Simulation summary

At the transition-state theory on r2SCAN+rVV10 level, a single Mo adatom on Mo(110) with Pt in a quarter of its top layer (remark: not checked against measurements; the added element's arrangement is assumed; the prefactor is assumed, and may be tenfold off) shows a kex per path, adatom ↔ surface atom (T = 25 °C) of 1.1e-07 s⁻¹, a kex per path, adatom ↔ surface atom (T = 100 °C) of 0.00087 s⁻¹, a kex per path, adatom ↔ surface atom (T = 250 °C) of 23 s⁻¹ and a kex per path, adatom ↔ surface atom (T = 400 °C) of 6700 s⁻¹.

According to ωB97M-V without VV10//ωB97X-D3(BJ), gaseous (SiH2O)3 (name: cyclotrisiloxane) has a magnitude of the dipole moment of 0.01 D and a mean static electronic polarisability of 11.3 Å³.